First-principles data

PBEsol predicts that the AlIr₃Sc₂ (131) surface (space group Cmmm) has a surface energy of 2.1 J/m2.
r2SCAN predicts that the Ir₄CrV₃ (221) surface (space group Cmmm) has a surface energy of 2.4 J/m2.
r²SCAN+rVV10 gives the Cd₄Te₃Se (100) surface (space group Pmm2) a surface energy of 0.4 J/m2.
r2SCAN predicts that the ZnCa₂As₂ (112) surface (space group Ibam) has a surface energy of 0.7 J/m2.
r2SCAN gives the ZnPdCa (210) surface (space group Pnma) a surface energy of 0.9 J/m2.
r2SCAN gives the Ir₈SiAs₂₃ (011) surface (space group Pm) a surface energy of 1.4 J/m2.
r2SCAN predicts that the Pd₄Sc₃Y₂Si₆ (123) surface (space group Immm) has a surface energy of 1.4 J/m2.
r2SCAN predicts that the V₇NbLa₈O₃₂ (1̄11) surface (space group P1) has a surface energy of 0.6 J/m2.
r²SCAN+rVV10 gives the MnLi₂Br₆ (101̄4) surface (space group R3̄) a surface energy of 0.2 J/m2.
r2SCAN predicts that the (121) surface of Zr2W3Si4 (space group Pnma) has a surface energy of 2.0 J/m2.
r2SCAN predicts that the (211) surface of LiZnN (space group F-43m) has a surface energy of 1.4 J/m2.
r²SCAN+rVV10 predicts that the P₄O₇ (101̄) surface (space group P2₁/c) has a surface energy of 0.2 J/m2.
r2SCAN gives the (001) surface of Ce2SeS (space group P4/mmm) a surface energy of 0.6 J/m2.
r2SCAN predicts that the Zn₂MnSr₂As₂O₂ (001) surface (space group I4/mmm) has a surface energy of 0.9 J/m2.
r2SCAN gives the (11-21) surface of Nb2Ni3Si (space group P63/mmc) a surface energy of 2.7 J/m2.
r2SCAN gives the NiHg₇Rb₁₆F₃₂ (201) surface (space group Pmmm) a surface energy of 0.3 J/m2.